{"compound": "MgO", "space_group": "Fm-3m", "system": "Al on Mg's site next to Na on Mg's site, charge 0", "method": "r2SCAN", "atoms-in-molecules (AIM) charge of one magnesium atom 4.4 Å from the defect's center [e]": 1.67}